Calculated properties

Calculations on Zr2Si3C5 in Imm2 with PET-OMat-S (machine-learned potential) yield a compression modulus of 173 GPa.
With MACE-MPA-0 (machine-learned potential), we obtain for Hf6CNO in P312 a compression modulus of 190 GPa.
With PET-OMat-S (machine-learned potential), we obtain for intermetallic ScHfCu2 in I4/mmm a compression modulus of 108 GPa.
Calculations on the yttrium aluminum boride YAlB in Cmcm with PET-OMat-S (machine-learned potential) yield a compression modulus of 81 GPa.
Calculations on Y2ZrZn in P4mm with MACE-MPA-0 (machine-learned potential) yield a compression modulus of 51 GPa.
Calculations on Pt3Se2 in R32 with PBEsol yield a compression modulus of 139 GPa.
With PET-OMat-S (machine-learned potential), we obtain for TiPd7 in Fm-3m a compression modulus of 165 GPa.
With PBEsol, we obtain for intermetallic LaCuGa2Al4 in P4/mmm a compression modulus of 88 GPa.
With PBEsol, we obtain for InTiZnGa in Pmmm a compression modulus of 105 GPa.
With MACE-MPA-0 (machine-learned potential), we obtain for Mg2Hf3GeO10 in Cm a compression modulus of 131 GPa.
With r2SCAN, we obtain for Ag4ZnCuAl2 in Cmmm a compression modulus of 116 GPa.
With PBEsol, we obtain for Mg5S2Te3 in I-4m2 a compression modulus of 42 GPa.